ZnF2 in #60, Cu_Zn, 25% Cu; rev-vdW-DF2+U; computed gap between filled and empty levels 3.653 eV
GeSi2 in #8, Ga_Ge (site 3 of 4), 1 in 12; DFT-PBE; lattice constant a 10.95 Å; lattice constant b 3.883 Å; lattice constant c 13.13 Å; mean distance from the doped site to its 4 nearest neighbours 2.444 Å; change in volume per atom 0.057 %
Nb3TiHf2N6 in #156; DFT-r2SCAN; density of states within about 0.4 eV of the Fermi level 0.296 states/eV per atom
Co2SrAs2(101) surface in #139, 11.1 Å film; DFT-PBE; density of states within about 0.2 eV of the Fermi level 0.833 states/eV per atom
TiSiC2 in R3m, (11-20) surface, 9.5 Å film; DFT-PBEsol; surface energy 2.08 J/m²
Pb2CGe in #160, N_C, 1 in 7; PET-OMAD-S (machine-learned potential); substitution energy -1.30 eV
GaAl2P2As in #44; DFT-PBE; volume 21.7 Å³ per atom
In3GaP2As2 in P-4m2; mBJ; computed widest gap near the Fermi level 0.963 eV; computed gap between filled and empty levels 0.963 eV
Si4Ge3C in #215; DFT-PBE; density of states within about 0.4 eV of the Fermi level 0.101 states/eV per atom; energy of mixing from SiGe and SiC in the F-43m structure 268.6 meV/atom
NbTaSe3(010) surface in #11, 5.2 Å film; RPBE; computed smallest direct gap 0.413 eV
FeB-type TiSi(001) surface, 7.4 Å film; DFT (LDA); computed band gap 0.00 eV [experiment: bulk TiSi (Pnma): band gap 0 eV (metallic, no gap)]
Al3InC3 in #187; DFT (LDA); density of states within about 0.4 eV of the Fermi level 0.262 states/eV per atom
ordered Hf0.5Ti0.5N in #123, N_i^×, 32-atom cell, from the pure elements; PET-MAD-S 1.6 (machine-learned potential); formation energy 2.66 eV
rutile-type SiO2(100) surface, 10.6 Å film; DFT-PBE; ionization potential 8.58 eV [experiment: SiO2 (amorphous): ionisation energy 9.4 eV]
Hg2Zn4Se3Te3 in P3m1, I substituting for Te (site 2 of 3), 1 in 9; DFT-PBE (remark: doubtful: it includes the strain energy of another functional's geometry); substitution energy 0.49 eV
ordered GaSe0.5S0.5, V_S^× in a sheet, 32-atom cell, from the pure elements; PET-OMat-S (machine-learned potential); formation energy 2.61 eV